Computed values

compound; symmetry; system; functional; result
WMo3Se5Te3; Pm; neutral Se-on-Te antisite (site 3 of 3), 24-atom cell; HSE06; "computed maximum gap around the Fermi energy 1.254 eV; computed highest occupied to lowest unoccupied eigenvalue gap 1.254 eV"
HfTa4VC4; P2/m, no. 10; substitutional N on the C site (N_C) (next to 2 Hf, 3 Ta and 1 V), 1 in 16; r²SCAN; substitution energy -1.15 eV
Ti2VSi2Ge; Cmmm, no. 65; neutral vanadium-on-Ge antisite defect, 36-atom cell, from the pure elements; GGA-PBEsol; defect formation energy 0.71 eV
MgCd5Te6; P-4m2; I substituting for Te (site 1 of 3), 1 in 12; GGA-PBEsol; substitution energy 0.74 eV
(100) La2Sc2Ge2N surface; I4/mmm, no. 139; 6.5 Å film; r²SCAN; γ_surf 1.43 J m⁻²
ZnCd3STe3; R3m, no. 160; -; PET-OMat-S (machine-learned potential); cell volume per atom 31.9 Å³/atom
ScZr4TiSi4; P4/m; Ni substituting for Si, 1 in 16; GGA-PBEsol; average DOS within approximately ±0.4 eV of the Fermi level 0.860 states/eV per atom
rubidium copper trichloride; C2/c, no. 15; neutral Cu vacancy defect (VCu) (site 1 of 2), 40-atom cell, from the pure elements; r²SCAN; defect formation energy 2.67 eV
Ba2SrCl6; P-62m; S substituting for Cl (12-fold site), 5.56% S; DD-r2SCANH; "computed highest occupied to lowest unoccupied eigenvalue gap 3.789 eV; net magnetic moment of the simulation cell (spin only) 1 μ_B; largest local spin magnetic moment μ_spin 0.518 μ_B"
Mg3YCu8; Cm, no. 8; substitutional Mn on the Cu site (MnCu) (site 1 of 4), 1 in 24; BEEF-vdW; "average DOS within approximately ±0.4 eV of the Fermi level 0.489 states/eV per atom; electron spin polarization in an energy window around EF -5.48 %; net magnetic moment of the simulation cell (spin only) 3.568 μ_B; largest local spin magnetic moment μ_spin 3.314 μ_B"
Sc4ZrNi5; P4/mmm, no. 123; -; HSE12s; average DOS within approximately ±0.2 eV of the Fermi level 0.571 states/eV per atom
(010) InBNP surface; Cm, no. 8; 7.5 Å film; GGA-PBEsol; conduction band minimum below the vacuum level 4.17 eV